With r²SCAN+U, from the elastic constants, we obtain for Ruddlesden-Popper Sr₃Fe₂O₆ in I4/mmm a longitudinal sound velocity v_l (polycrystalline average) of 6.27 km s⁻¹, a polycrystalline shear wave velocity v_s of 3.42 km s⁻¹ and a Θ_D (elastic) of 469 K.